DFT results

Formula; Symmetry; Functional; Average distance from the Tl site to its 3 nearest neighbors [angstrom]
Mo1 O2 S2 Tl2; #15; HSE06; 2.984